First-principles data

Experimentally, Y2SiO4Se (Pbcm) has a density of 5.187 g/cm³ (orthorhombic, calculated from X-ray cell). Within HSE, Y2SiO4Se (Pbcm) is found to have a calculated minimum direct band gap of 3.63 eV, a calculated band gap with SOC of 3.57 eV, a volumetric mass density of 5.16 g/cc and an energy relative to the most stable decomposition products of 8 meV atom⁻¹.

Within r²SCAN, YAl3C3 (Pnma) is found to have a K0 of 167 GPa.